Computed values

rev-vdW-DF2 predicts that Pt2NbSe6 (space group P-3m1) has a unit-cell edge length a of 3.678 angstrom.